Calculated properties

Bi₄In₂S₉ (No. 165), sulfur-on-indium antisite
functional: r²SCAN+rVV10 with HSE06 band edges
(+/−) transition level above the valence band: 0.45 eV
(+/−) transition level below the conduction band: 0.81 eV

InTe (R3m), (0001) surface, ending in Te over In
functional: r²SCAN+rVV10
γ_avg: 0.12 J m-2
energy per unit area to cleave the crystal: 15.1 meV/Å²
tensile surface stress averaged over both faces and all in-plane directions: 0.1 N/m

C54 TiSi₂, isolated In solute atom
functional: r2SCAN
remark: it replaces Si
enthalpy of solution at saturation: 1.76 eV
relaxation volume ΔV_rel: 11.0 Å³ per solute atom

CaGeSiO₅ (No. 15), silicon-site vacancy, in the growth environment that most promotes this defect
functional: r²SCAN with HSE06 band edges
defect formation energy with EF halfway between the VBM and CBM: 5.28 eV

EuSi2 (I41/amd), (001) surface, ending in half a plane of Eu over Si
functional: r2SCAN
local magnetic moment of the topmost Eu atoms: 6.85 Bohr magnetons

half-Heusler NbRuSb, substitutional carbon on the antimony site, in the growth environment that most promotes this defect
functional: r²SCAN with HSE06 band edges
E_form at the VBM (q = +1): 5.20 eV
E_form at the VBM (q = 0): 5.61 eV
E_form at the VBM (q = -1): 6.08 eV

SrBiS2F (P4/nmm), (100) surface, ending in SrBiS2F over SrBiS2F, from the bulk band edges
functional: HSE06
electron affinity: 3.84 eV

CsSb(PO₄)₂ (No. 147), substitutional silicon on the antimony site
functional: r²SCAN with HSE06 band edges
remark: further charges may be stable
number of unpaired electrons in the 0 charge state: 1
number of unpaired electrons in the -1 charge state: 0.00

cubic BAs (No. 216), carbon-silicon pair (C_As–Si_As)
functional: r2SCAN
binding energy of the complex for C_As⁻ + Si_As⁻ → (C_As-Si_As)²⁻ (> 0 is attractive): -0.49 eV

La₂Ti₂SiO₉ (No. 12), (010) face, outermost layer Ti (out of TiO₄), subsurface 4 O (out of TiO₄) and O
functional: r2SCAN
outward displacement of the outermost Ti atoms relative to the slab centre: -0.22 Å

K₃O(NO₂) (No. 108), (310) face, outermost layer O, subsurface K, O and 2 N, from the bulk band edges
functional: r2SCAN
IP: 2.51 eV

Ra₂SrSe₃ (No. 164), radium-site vacancy
functional: r²SCAN+rVV10 with HSE06 band edges
PL band width W(300 K) for electron capture by the -1 state: 0.36 eV

LaMgAg (No. 189), (101̄0) face, outermost layer La, subsurface Ag
functional: r2SCAN
scalar surface stress ½ Tr f (positive if tensile): 0.7 N/m

stannite-type Cu₂CdSnTe₄, copper-site vacancy
functional: HSE06
acceptor ionization energy (0/−): 0.04 eV
(0/−) acceptor level below the conduction band: 0.67 eV

β-Si3N4 (P63/m), Na on Si's site
functional: r²SCAN with HSE06 band edges
acceptor ionization energy (0/−): 1.27 eV
(0/−) acceptor level below the conduction band: 4.50 eV
(2−/3−) triple acceptor level above the valence band: 2.61 eV
(2−/3−) triple acceptor level below the conduction band: 3.16 eV

zircon-type HfSiO₄, phosphorus-yttrium pair (P_Si–Y_Hf)
functional: PBE0
(+/0) donor level above the valence band: 0.39 eV
(0/2−) transition level above the valence band: 6.37 eV